| crystal | symmetry | case | theory | remark | result |
|---|---|---|---|---|---|
| KSrCO$_{3}$F | P$\bar{6}$m2 | -0.75% [0001] uniaxial strain | PBE | doubtful | directionally averaged hole effective mass (harmonic mean) 1.926 m₀ |
| zinc blende SiGe | - | +1% [111] uniaxial strain | optB86b-vdW | - | directionally averaged hole effective mass (harmonic mean) 0.141 m₀; ΔE vs. the undeformed cell 1.039 meV/atom; uniaxial stress σ (positive in tension) 1.591 GPa |
| Ca$_{3}$PCl$_{3}$ perovskite | - | - | r2SCAN | - | directionally averaged hole effective mass (harmonic mean) 0.481 m₀ |
| Li2ZrSO6 | R3 | - | PBEsol | doubtful | directionally averaged hole effective mass (harmonic mean) 2.199 m₀ |